With r²SCAN on HSE06 geometries, we obtain for a substitutional Si impurity at the Y site (SiY) in cubic Y2O3 (charge +2, spin 1/2, on the Y site with 6 O at a mean 2.28 Å, about C1 symmetry, nucleus: Y with 6 O at 2.21 to 2.53 Å, 2.34 Å from the atom with the most spin) (remark: the isotropic part lacks core polarization) an isotropic ⁸⁹Y hyperfine coupling a of 5.56 MHz and an axial ⁸⁹Y hyperfine coupling b (A∥ = a + 2b) of 0.17 MHz.